gas-phase reaction Se(iBu)2 → SeH(iBu) + Me2C=CH2 by ωB97M(2)//PBE0-D3(BJ) (remark: not checked against measurements) => ΔH<sub>rxn</sub> at 298 K 78.6 kJ/mol
oxidative addition Rh(acac)(CO) (g) + SiH<sub>4</sub> (g) → RhH(SiH<sub>3</sub>)(acac)(CO) (g), acac: acetylacetonate by ωB97M-V//ωB97X-D3(BJ) (remark: this method missed its lab check on transition metals' reaction enthalpies; the bond is only partly broken in the product) => Δ<sub>r</sub>H(298 K) -156.5 kJ/mol, Gibbs free energy of reaction at 100 °C and 1 bar -103.3 kJ/mol, Gibbs free energy of reaction at 200 °C and 1 bar -88.6 kJ/mol, Gibbs free energy of reaction at 300 °C and 1 bar -74.1 kJ/mol, Gibbs free energy of reaction at 400 °C and 1 bar -59.7 kJ/mol
the gas-phase reaction Ru(cymene)(tmm) → Ru(tmm) + cymene, cymene: p-cymene, tmm: trimethylenemethane by r2SCAN-D4//PBE0-D3(BJ) (remark: not checked against measurements) => Δ<sub>r</sub>H(298 K) 308.7 kJ/mol
gas-phase reaction Hf(CH3O)3Cp + C6H5OH → Hf(OC6H5)(CH3O)3 + CpH, second reactant: a molecular model of a phenolic hydroxyl; surface modeled: an oxidised carbon mask, or a resist by PW6B95-D3(BJ)//ωB97X-D3(BJ) (remark: not checked against measurements) => Δ<sub>r</sub>H(298 K) 6.0 kJ/mol